According to DD-PBE0 on HSE06 geometries, the complex formed by a vacant N site and C incorporated on the N sublattice in β-silicon nitride (P6₃/m) (charge -1, spin 1/2, on the N site with 3 Si at a mean 1.73 Å and the N site with 3 Si at a mean 1.74 Å, about Cs symmetry, nucleus: N with 3 Si at 1.73 to 1.74 Å, 4.16 Å from the atom with the most spin, mean of 2 alike) has an a_iso(¹⁴N) of 2.19 MHz, an axial part b of the ¹⁴N hyperfine interaction (A∥ = a_iso + 2b) of 0.20 MHz, a quadrupolar coupling constant C_Q for nitrogen-14 of -2.36 MHz and a net spin within the atom's Voronoi cell of 0.004 electrons. At the PBEsol on HSE06 geometries level, interstitial N in hexagonal gallium nitride (charge +2, spin 1/2, about C1 symmetry, nucleus: N with 1 N at 1.18 Å and 2 Ga at 2.12 to 2.17 Å, part of the defect and with the most spin) shows an a_iso(¹⁴N) of 9.47 MHz, an axial part b of the ¹⁴N hyperfine interaction (A∥ = a_iso + 2b) of 27.3 MHz, a quadrupolar coupling constant C_Q for nitrogen-14 of 4.32 MHz and a net spin within the atom's Voronoi cell of 0.506 electrons.